gaseous TaCl5(PH3), name: pentachloro(phosphine)tantalum by ωB97M-V//ωB97X-D3(BJ) (remark: not checked against measurements) → vertical ionization energy 10.54 eV, vertical electron affinity 2.23 eV, adiabatic electron affinity 2.56 eV, anion vertical detachment energy 2.92 eV
ScAl in Pm-3m, Sc-Al divacancy by DFT-PBEsol (remark: not checked against measurements) → binding energy (positive if they attract) (Al vacancy and Sc vacancy) -0.04 eV
hydroxylated monoclinic ZrO2(-111) with 4.5 bridging OH nm⁻², reaction OH* + BuPO3H2 → O2P(OH)Bu* + H2O (BuPO3H2 = butylphosphonic acid), 1.33 nm² periodic slab model by rev-vdW-DF2//r2SCAN+rVV10 (remark: not checked against measurements) → reaction energy (from the separated reactants to the adsorbed products) -2.58 eV, reaction energy (from the separated reactants to the separated products) -1.35 eV, desorption energy of the gaseous product 1.22 eV
bare Cu(111), reaction RuCpEt(CO)2 → Ru(C5H5)(CO)2* + Et* (RuCpEt(CO)2 = dicarbonyl(cyclopentadienyl)(ethyl)ruthenium), 0.88 nm² cell, gas at 10 Pa by transition-state theory on r2SCAN+rVV10 (remark: this method missed its lab check on sticking probabilities; a lower path may exist; the saddle may be that of another motion; with estimated vibrations) → Arrhenius activation energy of the reaction from the adsorbed state (250 °C) 0.92 eV, log10 of the prefactor of the reaction from the adsorbed state in s⁻¹ (250 °C) 11.6, log10 of the rate constant of the reaction from the adsorbed state in s⁻¹ (250 °C) 2.7, log10 of the reverse rate constant in s⁻¹ (250 °C) -5.1, log10 of the reaction probability per collision (250 °C) -7.0
orthorhombic-phase Hf0.5Zr0.5O2 with TiN(111) top and bottom electrodes and 5.6 O atoms added per nm², O atom (bonded to 1 Al at 2.14 Å, 2 Ti at 2.19 to 2.42 Å and 2 Hf at 2.20 to 2.32 Å; bonded to the added Al; 1.4 Å outside the electrode's outer plane that the polarization points towards) at Al on Ti's site (in the electrode's outer plane that the polarization points towards) in a stack by PBEsol ΔSCF on r2SCAN geometries (remark: atoms' shifts narrowly missed their lab check; one small model of the interface; the oxide has a head-to-head domain wall; the oxide's binding energies are probably too high) → core-level O 1s binding energy (from the Fermi level, calibrated to one measured line) 531.87 eV
4H-SiC in P63mc, P on Si's site next to interstitial H, on the quasi-cubic site of Si, net spin 0 μB at charge +2 and 1 μB at charge +1, in a metastable form at charge +1 by HISS (remark: one charge is never the lowest (negative U); it has rearranged away from the named sites; the pair isn't bound at some charges; this method missed its lab check) → transition level above valence band (+2/+1) 2.54 eV, transition level below conduction band (+2/+1) 1.14 eV
amorphous InGaZnO_x (In/Ga/Zn molar ratio 2/1/1), O atom (bonded to 4 In; 3.12 Å from the defect) at an O vacancy (charge 0; the missing O was bonded to 2 In and 1 Ga; nearest metals In at 1.6 Å, In at 1.8 Å, In at 2.7 Å, Ga at 2.8 Å and Ga at 3.4 Å) by DFT (r2SCAN) (remark: such values missed their lab check; a learned potential made the glass) → quadrupole coupling C_Q of ¹⁷O 1.83 MHz, field-gradient asymmetry η 0.76
amorphous Ga-Zn oxide (Ga:Zn = 1:1), Ga atom (bonded to 4 O; 3.99 Å from the defect) at interstitial H (charge +1; as a hydroxyl; nearest metals Zn at 2.3 Å, Zn at 2.4 Å, Zn at 2.5 Å, Zn at 2.8 Å and Zn at 3.2 Å) by LAK on r2SCAN geometries (remark: such values missed their lab check; a learned potential made the glass) → quadrupole coupling C_Q of ⁷¹Ga -20.4 MHz
zinc-blende SiGe, pair made of a missing Si atom and a H interstitial defect, an ordered alloy, charge -1, spin 1, about C3v symmetry, nucleus: Si with 4 Ge at 2.40 to 2.43 Å, 2.43 Å from the atom with the most spin, mean of 6 alike by DD-PBE0 on HSE06 geometries → net spin on the atom (in its Voronoi cell) 0.057 electrons
aqueous oxidation of the Si-Si bond of SiH(SiH3)2-SiH3 (a cluster model of silicon) by H2O2 with F⁻, microsolvated by 3 additional waters, 1 M etchant with its components preassociated, oxidation via a stepwise route by PBE0-D3(BJ)/SMD//B3LYP-D4 (remark: this method missed its lab check) → Gibbs energy barrier at 25 °C (largest rise from the reactants or any minimum reached first) 94.8 kJ/mol, log10 of the Eyring rate per bond in s⁻¹ (25 °C, 1 mol/L of preassociated etchant) -3.8
reaction ScCl2I(g) + e⁻ → ScClI⁺(g) + Cl(g) + 2e⁻ by CCSD(T)//ωB97X-D3(BJ) (remark: not checked against measurements) → thermochemical threshold energy at 0 K 12.24 eV
an O vacancy in amorphous In-Ga-Zn oxide (In:Ga:Zn = 1:1:4) by DD-PBE0 + transition-state theory with r2SCAN prefactors (remark: a learned potential made the glass; not checked against measurements) → standard deviation over samples of the activation energy of the defect's diffusivity (charge +2, 100 to 400 °C) 0.14 eV
atomic I adsorbed on Si/Ti-terminated C54-TiSi2(131) (axes a < b < c) by detailed balance with unit sticking on rev-vdW-DF2 (remark: this method missed its lab check on binding energies) → log10 of the desorption rate constant in s⁻¹ (200 °C) -19.7, log10 of the desorption rate constant in s⁻¹ (300 °C) -13.8, log10 of the desorption rate constant in s⁻¹ (400 °C) -9.7
amorphous HfO2 with 6.7 OH per 100 Å² of surface, reaction O-H* + HfCp2Cl2 → O-Hf(C5H5)Cl2* + CpH (HfCp2Cl2 = dichlorobis(cyclopentadienyl)hafnium) at a full inhibitor layer of aniline (bound by aniline + OH* → C6H6N* + H2O; 4.2 per nm²), less one molecule per cell,, 1.19 nm² periodic slab model by r2SCAN+rVV10 (remark: not checked against measurements; one patch of a glass that a learned potential made; other bonds change too) → reaction energy (from the separated reactants to the adsorbed products) 0.05 eV, reaction energy (from the separated reactants to the separated products) 0.22 eV
clean Ge(001)-2×1, gain peak (mostly the antisymmetric Si-H stretch of SiH3 bonded to Si) in the infrared difference spectrum (after less before, reacting groups only, field normal to the surface, 20 cm-1 line width) of the step Si2H6(g) → Si2H5* + H* (at neighbouring atoms of two dimers in one row (bare Ge and bare Ge)), 2.6 nm² cell by r2SCAN+rVV10 (remark: the product may have lower forms) → harmonic wavenumber 2218 cm-1
β-Ga2O3 (C2/m) with Sn on 1.67% of the Ga sites (6.3×10²⁰ cm⁻³), periodic array of neutral dopants, site beside 6 O, at the undoped r2SCAN lattice, site symmetry m, no spin-orbit coupling by LAK on r2SCAN geometries (remark: the same calculation in HSE06 missed its lab check) → optical effective mass along a (undoped host with as many electrons in rigid bands) 0.400 m_e, optical effective mass along b (undoped host with as many electrons in rigid bands) 0.393 m_e, optical effective mass normal to a and b (undoped host with as many electrons in rigid bands) 0.386 m_e
Si + Re system (two neutral atoms in free space), lowest-energy electronic solution found, vs. two non-interacting atoms by scalar-relativistic PBE0 (remark: not checked against measurements) → interaction energy (0.25 Å apart) 9796.3 eV, interaction energy (0.3 Å apart) 6237.1 eV, interaction energy (0.35 Å apart) 4177.8 eV, interaction energy (0.4 Å apart) 2906.5 eV, interaction energy (0.45 Å apart) 2067.0 eV, interaction energy (0.5 Å apart) 1489.5 eV
single Zn atom on free-standing monolayer 1H-WS2 with a V_WS3 vacancy complex (one W and three neighbouring S, cut from the upper face), at the site where it settles coming from above by r2SCAN+rVV10 (remark: this method missed its lab check) → height above the sheet's mid-plane 0.14 Å
Al adsorbed on free-standing single-layer InSe by hybrid DFT (HSE06) (remark: depends on the cell's size; the same atoms are lower as another defect; such values missed their lab check) → transition level above valence band (0/-1) 2.31 eV, transition level below conduction band (0/-1) -0.04 eV, transition level relative to the vacuum level (0/-1) -4.13 eV
Sb replacing Si at the Σ5 (310) symmetric tilt boundary about [001] in fluorite-structured NiSi2, areal solute density 1/0.92 nm⁻² by DFT-PBEsol (remark: not checked against measurements) → segregation energy from a substitutional site in bulk NiSi2 (negative if bound) (most stable site) -1.16 eV
originally bare (0001) face of alpha-Al2O3 after uptake of 7.3 HF molecules per square nanometer, removal of one surface atom as AlF3(g), in-plane supercell area: 1.37 nm2 by RPBE//r2SCAN+rVV10 (remark: not checked against measurements; a rebuilt layer, which a real surface needn't reach; an upper bound) → removal energy (at the easiest site found, with any ligands taken from the surface) 3.18 eV
low-density amorphous structure of InGaZnO4 at 5.24 grams per cubic centimetre, O atom (bonded to 1 In, 1 Ga and 1 Zn; to 1 In, 1 Ga and 2 Zn without the defect; 3.37 Å from the defect) at an O vacancy holding two H (charge +2; as one H on metal and a hydroxyl; the missing O was bonded to 2 In and 1 Ga; nearest metals Ga at 1.8 Å, In at 2.3 Å, In at 2.4 Å, Ga at 3.2 Å and In at 3.4 Å) by DFT (r2SCAN) (remark: such values missed their lab check; a learned potential made the glass) → quadrupole coupling C_Q of ¹⁷O 3.63 MHz, field-gradient asymmetry η 0.29
α-quartz SiO2 in #154, pair made of Hf on the Si site and interstitial O, charge -2, C1 symmetry, atom: the defect's O, with 1 Si and 1 Hf as neighbours by RPBE at r2SCAN's lattice → single-atom (Einstein) wavenumber (stiffest axis, with all other atoms held) 767 cm-1
amorphous SiBCN with 8 at.% H (Si28B24N54C8H10 model), reaction Si-N + H2 → Si-H + H-N of one molecule with one Si-N bond, one representative scissile bond (1.75 Å), attacked Si centre bound to 4 N, leaving-group N bound to 1 B and 2 Si at 109° and 129° to the scissile bond by PBE0-D3(BJ) on r2SCAN+rVV10 geometries (remark: the glass is a bond-switching model; this glass's gap and easiest reactions may be those of defects) → calculated gap of the cell at Γ (before the molecule comes) 4.30 eV, calculated gap of the cell at Γ (with the molecule beside it, before it reacts) 4.32 eV
tetragonal Nb3Si2 in #127, r2SCAN-optimized geometry by DFT (r2SCAN) → mean Fermi velocity 4.35 ×10⁵ m/s
interstitial F in a stack of monoclinic HfO2(001) between Ti3AlC(001) electrodes, 7.6 Å from the electrode's outer plane at interface 1, in the monoclinic HfO2, 7.5×10¹³ per cm² by hybrid DFT (HSE06) (remark: one site in one model; the defect moves or rebonds away from this site; run without spin; only one void was searched; not checked against measurements) → formation energy at the electrode's Fermi level (against F2 molecules) -4.10 eV
gas-phase reaction Sr(dmamp)2 → Sr(dmamp) + dmamp, dmamp: 1-dimethylamino-2-methyl-2-propoxo by ωB97M(2)//PBE0-D3(BJ) (remark: not checked against measurements) → bond dissociation enthalpy at 298 K 428.0 kJ/mol
amorphous InGaZnO_x (In/Ga/Zn molar ratio 2/3/1), O atom (bonded to 2 Ga and 2 Zn; 3.15 Å from the defect) at an O vacancy (charge +2; the missing O was bonded to 1 In and 2 Ga; nearest metals Ga at 2.2 Å, In at 2.3 Å, Ga at 2.4 Å, Ga at 3.4 Å and Zn at 3.5 Å) by LAK on r2SCAN geometries (remark: such values missed their lab check; a learned potential made the glass) → quadrupole coupling C_Q of ¹⁷O 2.27 MHz
gas-phase dissociative ionization e⁻ + GaCpMe → GaCp⁺ + CH3 + 2 e⁻ by r2SCAN-D4//ωB97X-D3(BJ) (remark: not checked against measurements) → thermochemical threshold energy at 0 K 8.49 eV
the gas-phase reaction Be(NH2)2 → Be(NH2) + NH2 by a collision-limit estimate on ωB97M-V//PBE0-D3(BJ) (remark: not checked against measurements) → log10 of an upper bound on the high-pressure rate constant in s⁻¹ (200 °C) -36.9, log10 of an upper bound on the high-pressure rate constant in s⁻¹ (300 °C) -27.4, log10 of an upper bound on the high-pressure rate constant in s⁻¹ (400 °C) -20.6
an isolated pair of neutral H and Mo atoms, lowest electronic state found, head-on collision, by centre-of-mass energy by scalar-relativistic ωB97M-V (remark: not checked against measurements) → distance of closest approach (at 1000 eV) 0.1849 Å, distance of closest approach (at 3000 eV) 0.0986 Å
amorphous WO3 with 4.1 OH per nm² (a model of tungsten's native oxide), reaction HfCpCl3 → Hf(C5H5)Cl2* + Cl* (HfCpCl3 = trichloro(cyclopentadienyl)hafnium), 1.46 nm² cell by ωB97M-V//r2SCAN+rVV10 (remark: not checked against measurements; one patch of a glass that a learned potential made) → reaction energy (from the separated reactants to the adsorbed products) 0.02 eV